According to RPBE, a two-dimensional (2D) nanosheet of Hf2S2TeSe (remark: doubtful: it includes the strain energy of another functional's geometry) has an energy of mixing from HfSSe and HfSTe as such sheets of 2.461 meV/atom.
According to DFT-r2SCAN, a two-dimensional (2D) nanosheet of Hf4S4Te3Se has an energy of mixing from HfSSe and HfSTe as such sheets of 0.621 meV/atom.